{"formula": "KAuCl2(100)", "sg": "No. 12", "case": "12.2-Å-thick slab", "xc": "GGA-PBEsol", "specific surface energy [J/m^2]": 0.07}
{"formula": "V2Al3", "sg": "No. 63", "xc": "PET-MAD-S 1.6 (machine-learned potential)", "highest Gamma-point phonon wavenumber of the calculated cell [1/cm]": 457.3}
{"formula": "Cr2Ta2C3(001)", "sg": "No. 12", "case": "9.7-Å-thick slab", "xc": "LDA", "magnetic moment [Bohr magnetons per atom]": 0.13}
{"formula": "LiSc2NbN4", "sg": "No. 42", "case": "neutral vacancy on the N sublattice (next to 2 Li, 2 Nb and 2 Sc), 32-atom supercell", "xc": "r2SCAN+D3(BJ)-ATM", "calculated largest eigenvalue gap in the neighborhood of the Fermi level [eV]": 0.589, "calculated ε(lowest unoccupied) − ε(highest occupied) [eV]": 0.000}